At the harmonic transition-state theory on optB88-vdW//rev-vdW-DF2 level, dissociation of adsorbed SiH₂OC(CH₃)(CHC(CH₃)(O)) into acac* and SiH₂* on Mo(110) (acac: acetylacetonate) (remark: the same calculation in rev-vdW-DF2 missed its lab check on barriers) shows a log10 of the rate constant of the forward reaction in s⁻¹ at 200 °C of 12.6, a log10 of the rate constant of the forward reaction in s⁻¹ at 300 °C of 12.7, a log10 of the rate constant of the forward reaction in s⁻¹ at 400 °C of 12.7 and a log10 of the backward rate constant in site⁻¹ s⁻¹ at 300 °C and unit coverages of 6.1.

According to r²SCAN+rVV10, a cubic HfO₂ (111) slab model (space group P-43m, 5 cation layers, no substrate) (after adsorption of 2 H₂O per 44 Å² on each of the two surfaces) (remark: not checked against measurements; the film left that phase as it relaxed, and what it became depends on the search) has a surface excess energy per unit area relative to the parent crystal and gaseous H₂O at 0 K, averaged over both sides of 0.276 J/m² and a relative energy (references: bulk monoclinic P21/c and free H₂O, 0 K) of 228.7 meV per cation.

According to r²SCAN+rVV10, the band of the C-H stretch of CH2 bonded to C and N (the 2nd highest in wavenumber of 3 such; 3 modes per cell) at the reacting site after the step Hf(NEtMe)4 → Hf(NEtMe)3* + NEtMe* on pristine (0001) face of beta-Si₃N₄ (simulation cell of 1.5 nm²) (remark: not checked against measurements; the product may have lower forms) has a surface-normal component of the infrared intensity per cell of 33 km/mol.

At the rev-vdW-DF2 level, a substitutional Br impurity at a lattice site 4.6 Å beneath the (10-10) surface of Ru (remark: this method missed its lab check on pure metals) shows an E_f(Br_Ru) vs. HBr(g) − 0.5 H₂(g) and solid Ru of 4.25 eV.

At the HSE level, the complex formed by a Li-for-Zn substitution and an O-site vacancy in InGaZnO₄ (IGZO) (space group P2/m) (Ga and Zn ordered in rows, charge 0, spin 1/2, on the O site with 3 In and 1 Zn at a mean 2.12 Å, about Cs symmetry, nucleus: Li with 4 O at 1.91 to 2.00 Å, part of the defect, 3.93 Å from the atom with the most spin) (remark: this charge is never the stable one) shows an isotropic HFCC of ⁷Li of 0.37 MHz, an anisotropic ⁷Li hyperfine constant b (A∥ = a + 2b) of 0.76 MHz, a ⁷Li quadrupolar coupling constant CQ of -0.15 MHz and a N↑ − N↓ in the atom's Voronoi cell of 0.043 electrons.

According to r²SCAN+rVV10, one Mn atom on free-standing pristine graphene (remark: this method missed its lab check; may not be converged) has an adsorption energy at the most stable site, relative to the isolated atom (positive = bound) of 0.41 eV, a penetration transition-state energy vs. free atom of 7.86 eV, a relative energy of the deepest site (zero: Mn atom in its bulk) of 3.04 eV and a formation energy of the pass-through transition state, referenced to bulk Mn of 11.32 eV.

At the B2GP-PLYP-D3(BJ)//ωB97X-D3(BJ) level, the gas-phase dissociation Hf(vinyl)(OMe)3 → Hf(vinyl)(OMe)2 + OCH3 (remark: not checked against measurements) shows a 0 K bond dissociation energy of 5.37 eV.

At the r²SCAN level, an Ir-for-Si substitution in quartz (silica) (space group P3₂21) (charge +1, atom: O with 1 Si at 1.69 Å and 1 Ir at 1.81 Å, 1.8 Å from the defect) shows a net Bader charge on O in the ground state of -1.06 e and an O Bader charge variation ΔQ with respect to the perfect lattice of 0.56 e.

At the transition-state theory on optB88-vdW//r²SCAN+rVV10 level, GeCl4 adsorbed on 2×1-reconstructed Si(100) with both atoms of each dimer terminated by one Cl apiece (1.18 nm² periodic slab, gas held at 10 Pa) (remark: not checked against measurements) shows a base-10 logarithm of the equilibrium fractional coverage of the intact adsorbate at 250 °C, without reactions of -8.8.

At the RPBE + defect scattering theory level, substitutional Pt in W (tungsten) (space group Im-3m) shows a residual resistivity increase per at.% of defects, dilute limit of 10.3 μΩ cm per at.%.

At the r²SCAN level, a single interstitial Cu atom in a-Y₂Si₂O₇ (q = +1, ensemble mean over amorphous models, lowest-energy site in each) (remark: a learned potential made the glass) shows a net Bader charge of Cu of 0.66 e and a net spin moment of 0 Bohr magnetons.

According to RPBE, Ti at the coincidence interface of Cu(111) with Si-terminated 3C-SiC(111) (one solute atom per 0.72 nm², matched at 13:9 surface cells, rotated by 13.9°, SiC strained by -1.4% and -1.4%) (remark: not checked against measurements; an idealized interface, with no sites tried inside the SiC) has a solute binding energy at the most stable site relative to a substitutional site in bulk Cu, negative if bound of -0.88 eV.